DFT results

With r²SCAN with spin–orbit coupling, we obtain for Al3MnTi4 (space group No. 123) a magnetic anisotropy constant of 0.0057 MJ/m³ and a magnetic anisotropy energy of 0.0015 meV per magnetic atom. Calculations on Ir-193 Moessbauer spectrometry of Dy3Ge13Ir4 (space group No. 223) with r²SCAN yield a quadrupole splitting (Ir) of 0.89 mm/s, a field gradient Vzz (Ir) of 5.76 ×10²¹ V/m² and a field gradient's asymmetry (Ir) of 0.00. With HSE06, we obtain for the (102) surface of LaFeAsO (space group P4/nmm) (ending in FeO over As, from the bulk band edges) a surface electron affinity of 2.9 eV. With r²SCAN, we obtain for CoPt2Zn (space group No. 123) an energy above hull of 11 meV/atom, a cohesive energy of 4.76 eV/atom, a states at Fermi level of 0.34 per eV per atom and an unenhanced Sommerfeld coefficient of 3.20 mJ/(mol K²). With r²SCAN, we obtain for HfIrLi4O6 (space group No. 5) a quadrupole coupling size (Ir) of 671 MHz and a highest NQR line (Ir) of 349 MHz. With r²SCAN, we obtain for Rh2NiSn (space group Fm-3m) an electrons per atom (filled shells, Sn 5p) of 2.7 and a band centre from the Fermi level (filled shells, Sn 5p) of -4.50 eV. Calculations on BiCs3F7 (space group No. 8) with r²SCAN yield an energy above hull of 42 meV/atom, a cohesive energy of 3.63 eV/atom, a density of 4.81 g/cm³ and a formation energy with spin-orbit coupling of -2.630 eV/atom. Calculations on ClS2SbSn (space group No. 11) with r²SCAN+rVV10 shifted to the HSE06 gap yield a direct absorption at 589 nm of 14 per μm. Calculations on Ba3Ca2N6Si2 (space group No. 15) with r²SCAN with spin–orbit coupling yield a undoped conductivity over relaxation time (best conducting, 900 K) of 3.9e-05 ×10¹⁸ per Ω m s, a undoped conductivity over relaxation time (second, 900 K) of 3e-05 ×10¹⁸ per Ω m s and a undoped conductivity over relaxation time (third, 900 K) of 1.5e-05 ×10¹⁸ per Ω m s. With r²SCAN with spin–orbit coupling, we obtain for FeNi14Rh (space group No. 38) a magnetic anisotropy constant of 0.27 MJ/m³, a magnetic anisotropy energy of 0.020 meV per magnetic atom, a magnetic anisotropy field of 0.71 T, a magnetic hardness parameter of 0.61 and a bound on the energy product of 183 kJ/m³. With r²SCAN+rVV10, we obtain for A15 Nb3Te(110) deposited on skutterudite cobalt triantimonide (110) a shortest distance across of 2.54 Å. Calculations on LiCa4B3N6 (space group Im-3m) (at 600 K) with r²SCAN yield a lattice thermal conductivity of 2.5 W/(m K), a lattice thermal diffusivity of 0.89 mm²/s and a heat capacity weighted anharmonic linewidth percent of frequency of 4.9. Calculations on monoclinic vanadium pentoxide (001) on top of rhombohedral Ge4As2Te7(0001) with r²SCAN+rVV10 with HSE06 band edges (remark: this method missed its lab check) yield a conduction offset (film less substrate) of 0.05 eV. Calculations on a native indium interstitial in In2O7Si2 (space group No. 12) (at the chemical potential limit most favorable to the defect) with r²SCAN with HSE06 band edges (remark: further charges may be stable) yield a formation energy with Fermi level in mid gap of 1.24 eV. With r²SCAN, we obtain for AuP2Sn (space group No. 12) a field gradient Vzz (Au) of -30.0 ×10²¹ V/m², a field gradient's asymmetry (Au) of 0.43, a quadrupole coupling size (Au) of 397 MHz and a highest NQR line (Au) of 205 MHz. With r²SCAN+rVV10 with HSE06 band edges, we obtain for iron at the titanium position in alpha-BrNTi (in equilibrium with the host's decomposition products) (remark: further charges may be stable) a formation energy with Fermi level at valence band top (charge +3) of 1.30 eV. Calculations on sulfur at the arsenic position in As2La (space group No. 14) (4e site (0.46, 0.15, 0.67)) with HSE06 (remark: further charges may be stable) yield a transition level above valence band (+1/-1) of 0.13 eV and a transition level below conduction band (+1/-1) of 0.27 eV. With r²SCAN+rVV10, we obtain for Mg4STe3 (space group No. 25) a rms displacement along one axis at 0 K (Mg) of 0.063 Å, a rms displacement along one axis at 0 K (Te) of 0.044 Å and a rms displacement along one axis at 0 K (S) of 0.056 Å. Calculations on HNaSeZn (space group No. 166) (300 K) with r²SCAN yield a lattice thermal conductivity in 100 nm grains of 1.7 W/(m K) and a heat capacity weighted anharmonic linewidth percent of frequency of 3.6. With r²SCAN, we obtain for La2IrAgAu (space group P4/nmm) a field gradient Vzz (Au) of -19.7 ×10²¹ V/m², a field gradient's asymmetry (Au) of 0.00, a quadrupole coupling size (Au) of 260 MHz and a highest NQR line (Au) of 130 MHz. With r²SCAN+rVV10, we obtain for orthorhombic ZrGeTe4(010) deposited on hexagonal SrTa4O11(11-20) a shortest distance across of 2.31 Å and an interface dipole of 0.43 eV. Calculations on K2Li2S4U (space group No. 12) with r²SCAN yield a band centre from the valence band top (filled shells, S 3p) of -2.69 eV. Calculations on Au2In2Pd3 (space group No. 12) with r²SCAN yield a field gradient Vzz (Au) of 8.50 ×10²¹ V/m², a field gradient's asymmetry (Au) of 0.00, a quadrupole coupling size (Au) of 112 MHz and a highest NQR line (Au) of 56.2 MHz. With r²SCAN, we obtain for Ir2SiSn (space group No. 59) a field gradient Vzz (Ir) of -21.3 ×10²¹ V/m², a field gradient's asymmetry (Ir) of 0.51, a quadrupole coupling size (Ir) of 421 MHz and a highest NQR line (Ir) of 219 MHz. With r²SCAN, we obtain for PtRu3V2 (space group No. 141) a field gradient Vzz (Pt) of 3.67 ×10²¹ V/m² and a field gradient's asymmetry (Pt) of 0.00. Calculations on MnPt2Rh (space group No. 65) with r²SCAN yield a field gradient's asymmetry (Rh) of 0.41. Calculations on Fe14CoZn (space group Cmmm) with r²SCAN with spin–orbit coupling yield an orbital moments (spins along c, Zn) of -0.002 μB and an orbital moments (spins along b, Zn) of -0.002 μB. With r²SCAN, we obtain for CaLa4Pt4 (space group No. 87) a field gradient Vzz (Pt) of -12.0 ×10²¹ V/m² and a field gradient's asymmetry (Pt) of 0.31. Calculations on AuCdCe (space group No. 189) with r²SCAN yield a lowest plasmon of 8.87 eV. With r²SCAN+rVV10, we obtain for Cl2NiO8 (space group No. 148) (300 K) a median speed (heat carriers along the worst direction) of 1.3 km/s and a median lifetime (heat carriers along the worst direction) of 4.0 ps. Calculations on gold(111) on top of silica(111) (α-cristobalite type) with r²SCAN+rVV10 (remark: this method failed a lab check: a work of adhesion's change between two substrates) yield a work of separation of 0.28 J/m² and a work of adhesion (at most twice the metal's surface energy) of 0.28 J/m². When Au on SiO2 is measured, the work of adhesion is 0.227 J/m² (1353 K, liquid metal, in high vacuum, sessile drop). Calculations on Ba3C3CoN3 (space group No. 176) with HSE06 with spin–orbit coupling yield a undoped Seebeck coefficient (600 K) of -244 μV/K and a undoped Seebeck coefficient (900 K) of -152 μV/K.